First-principles data

Calculations on free carriers (electrons) in half-Heusler RuTaSb with r²SCAN+SOC (remark: The undoped crystal's own electrons and holes change the coefficient by 10 μV/K or more up to 10¹⁸ per cm³ at 900 K, and the second set's often at heavier doping and lower temperature too. Those values hang on the gap, and on giving electrons and holes the same relaxation time. HSE06 gives these bands a gap of 1.27 eV) yield a highest power factor over relaxation time (300 K) of 8.2 ×10¹⁰ W/(m K² s), a highest power factor over relaxation time (600 K) of 31 ×10¹⁰ W/(m K² s) and a highest power factor over relaxation time (900 K) of 60 ×10¹⁰ W/(m K² s).

With r²SCAN+SOC, we obtain for hole carriers in PbZrO$_{3}$ (lead zirconate) (space group P4mm, No. 99) a highest power factor over relaxation time (300 K) of 7.3 ×10¹⁰ W/(m K² s), a highest power factor over relaxation time (600 K) of 25 ×10¹⁰ W/(m K² s) and a highest power factor over relaxation time (900 K) of 53 ×10¹⁰ W/(m K² s).

Calculations on hole carriers in Ho$_{2}$O$_{2}$S (holmium oxysulfide) (space group P-3m1, No. 164) with r²SCAN+SOC yield a highest power factor over relaxation time (300 K) of 11 ×10¹⁰ W/(m K² s), a highest power factor over relaxation time (600 K) of 28 ×10¹⁰ W/(m K² s) and a highest power factor over relaxation time (900 K) of 43 ×10¹⁰ W/(m K² s).

With r²SCAN+SOC, we obtain for hole carriers in InZnAsSe (space group R3m, No. 160) (remark: The undoped crystal's own electrons and holes change the coefficient by 10 μV/K or more up to 10¹⁹ per cm³ at 900 K, and the second set's often at heavier doping and lower temperature too. Those values hang on the gap, and on giving electrons and holes the same relaxation time. r2SCAN usually makes a gap too narrow. HSE06 gives these bands a gap of 0.90 eV) a highest power factor over relaxation time (300 K) of 5.4 ×10¹⁰ W/(m K² s), a highest power factor over relaxation time (600 K) of 17 ×10¹⁰ W/(m K² s) and a highest power factor over relaxation time (900 K) of 33 ×10¹⁰ W/(m K² s).

Calculations on holes in In2Se3 (space group Imm2) with HSE06+SOC yield a highest power factor over relaxation time (300 K) of 11 ×10¹⁰ W/(m K² s), a highest power factor over relaxation time (600 K) of 21 ×10¹⁰ W/(m K² s) and a highest power factor over relaxation time (900 K) of 28 ×10¹⁰ W/(m K² s).

Calculations on hole carriers in zirconium molybdenum oxide ZrMoO$_{5}$ (space group C2/c, No. 15) with r²SCAN+SOC yield a highest power factor over relaxation time (300 K) of 48 ×10¹⁰ W/(m K² s), a highest power factor over relaxation time (600 K) of 70 ×10¹⁰ W/(m K² s) and a highest power factor over relaxation time (900 K) of 81 ×10¹⁰ W/(m K² s).

Calculations on holes in Sr3BN3 (space group P4/mmm) with HSE06+SOC yield a highest power factor over relaxation time (300 K) of 10 ×10¹⁰ W/(m K² s), a highest power factor over relaxation time (600 K) of 24 ×10¹⁰ W/(m K² s) and a highest power factor over relaxation time (900 K) of 35 ×10¹⁰ W/(m K² s).

Calculations on electrons in HgCdTe2 (space group Pmn21) with HSE06+SOC yield a highest power factor over relaxation time (300 K) of 0.80 ×10¹⁰ W/(m K² s), a highest power factor over relaxation time (600 K) of 2.2 ×10¹⁰ W/(m K² s) and a highest power factor over relaxation time (900 K) of 4.2 ×10¹⁰ W/(m K² s).